DFT results

the gas-phase dissociative electron attachment e⁻ + SiF3(StBu) → SiF2(StBu)⁻ + F
functional: B2GP-PLYP-D3(BJ)//ωB97X-D3(BJ)
remark: not checked against measurements
thermodynamic threshold (T = 0 K): 4.67 eV